Computed values

With r2SCAN+rVV10, we obtain for C14H10ClN3O4 (space group P-1) a hole eff. mass (b direction) of 2.2 mₑ. Calculations on ordered Rb₀.₅K₁.₅AgBi (space group Pm) with r2SCAN+rVV10 yield an effective mass of holes along c* of 1.9 mₑ, a hole eff. mass (b direction) of 2.0 mₑ and a hole eff. mass (a direction) of 3.1 mₑ. Calculations on FrAlF₄·2H₂O (space group C2/c) with DFT-r2SCAN yield a m*_h (11° off [101]) of 6.3 mₑ, a hole eff. mass (b direction) of 15 mₑ and a m*_h (6° off [101̄]) of 32 mₑ. With r2SCAN+U, we obtain for K₂UB₂O₆ (space group R3̄m) an effective hole mass parallel to the ab plane of 6.6 mₑ. With r2SCAN+rVV10, we obtain for C₁₇H₁₃NO (space group P1̄) an effective hole mass along a direction 5° from the a axis of 3.7 mₑ and a m*_h (20° off [011]) of 14 mₑ. Calculations on C₄H₁₄Na₂O₉S₄ (space group Pc) with r2SCAN+rVV10 yield a c-axis hole effective mass of 6.8 mₑ. With r2SCAN+rVV10, we obtain for FeFr₂S₂ (space group Ibam) a hole eff. mass (a direction) of 6.1 mₑ and a c-axis hole effective mass of 19 mₑ. Calculations on NaCu(CO3)2 (space group R-3) with DFT-r2SCAN yield an effective hole mass parallel to the ab plane of 2.8 mₑ. With DFT-r2SCAN, we obtain for CuLa₂AsS₅ (space group Cmc2₁) a hole eff. mass (b direction) of 0.72 mₑ, a c-axis hole effective mass of 0.79 mₑ and a hole eff. mass (a direction) of 0.89 mₑ. Calculations on RbYMo2O8 (space group P-3m1) with DFT-r2SCAN yield an effective hole mass parallel to the ab plane of 3.6 mₑ and a c-axis hole effective mass of 4.7 mₑ. With r2SCAN+rVV10, we obtain for PuCuCl₄ (space group C2/c) a m*_h (3° off [101]) of 15 mₑ. Calculations on AlPS4 (space group I-4) with DFT-r2SCAN yield an effective hole mass parallel to the ab plane of 1.5 mₑ and a c-axis hole effective mass of 1.2 mₑ. With DFT-r2SCAN, we obtain for GaKH₂ (space group Cmcm) a c-axis hole effective mass of 0.098 mₑ and a hole eff. mass (a direction) of 32 mₑ. With r2SCAN+rVV10, we obtain for C₁₃H₁₅ClN₂O (space group P2₁) a hole eff. mass (b direction) of 4.7 mₑ and an effective hole mass along a direction 2° from the a axis of 23 mₑ. Calculations on GaNaK₂As₂ (space group Ibam) with r2SCAN+rVV10 yield a hole eff. mass (a direction) of 0.76 mₑ, a c-axis hole effective mass of 1.6 mₑ and a hole eff. mass (b direction) of 17 mₑ. With r2SCAN+U, we obtain for Mn3Sn3Te2O16 (space group Cm) a hole eff. mass (a direction) of 1.8 mₑ and a hole eff. mass (b direction) of 3.9 mₑ. Calculations on CaHgS₂O₈ (space group P3̄m1) with DFT-r2SCAN yield an effective hole mass parallel to the ab plane of 2.6 mₑ and a c-axis hole effective mass of 2.6 mₑ. Calculations on Lu₄N₂S₃ (space group C2/m) with DFT-r2SCAN yield an effective hole mass along a direction tilted 8° from the normal to the a–b plane of 0.31 mₑ, a hole eff. mass (b direction) of 1.2 mₑ and an effective hole mass along a direction 8° from the a axis of 4.6 mₑ. With DFT-r2SCAN, we obtain for Hf₂K₅F₁₃ (space group C2/m) a hole eff. mass (b direction) of 10 mₑ. With r2SCAN+U, we obtain for Nb₃UO₁₀ (space group Fddd) a hole eff. mass (a direction) of 36 mₑ. Calculations on C16H22N8O (space group C2) with r2SCAN+rVV10 yield a hole eff. mass (b direction) of 6.0 mₑ, an effective hole mass along a direction 5° from the a axis of 7.2 mₑ and an effective hole mass along a direction tilted 5° from the normal to the a–b plane of 36 mₑ. Calculations on (NH₄)₂CuBr₄·2H₂O (space group P4₂/mnm) with r2SCAN+rVV10 yield an effective hole mass parallel to the ab plane of 1.4 mₑ and a c-axis hole effective mass of 2.5 mₑ. Calculations on Rb3NpO4(OH)2·3H2O (space group C2/c) with DFT-r2SCAN yield an effective hole mass along a direction tilted 23° from the normal to the a–b plane of 11 mₑ, a hole eff. mass (b direction) of 25 mₑ and a m*_h (9° off [101̄]) of 29 mₑ. With DFT-r2SCAN, we obtain for ZnRa₂F₆ (space group I4/mmm) an effective hole mass parallel to the ab plane of 3.4 mₑ.